{"formula": "dried amorphous SiO2, with strained, exposed Si and 1.4 free OH per nm²", "case": "reaction O-H* + AlMe3 → O-AlMe2* + CH4 (first ligand exchange), 1.45 nm² cell", "xc": "transition-state theory on ωB97M-V//r2SCAN+rVV10", "remark": "r2SCAN+rVV10 missed its lab check on barriers; one patch of a glass that a learned potential made", "log10(rate/s⁻¹) per free site from the gas at 1 Torr, 300 °C": 4.6, "log10(rate/s⁻¹) per free site from the gas at 1 Torr, 400 °C": 3.9, "log10 of the rate coefficient in s⁻¹ for crossing the barrier out of the adsorbed state at 100 °C": 6.2, "log10 of the rate coefficient in s⁻¹ for crossing the barrier out of the adsorbed state at 200 °C": 7.4, "log10 of the rate coefficient in s⁻¹ for crossing the barrier out of the adsorbed state at 300 °C": 8.2, "log10 of the rate coefficient in s⁻¹ for crossing the barrier out of the adsorbed state at 400 °C": 8.8}